Q: What does r²SCAN give for the strontium bismuth iridium oxide Sr2BiIrO6 [P21/c, No. 14]?
A: The spin contribution to the total magnetic moment with SOC is 0.33 μB per formula unit.

Q: What does r2SCAN+rVV10 give for VTe2 [P63/mmc]?
A: The spin contribution to the total magnetic moment with SOC is 0.08 μB per formula unit.

Task: estimate the r²SCAN result for the titanium telluride Ti3Te4 [C2/m, No. 12].
Answer: spin contribution to the total magnetic moment with SOC 3.98 μB per formula unit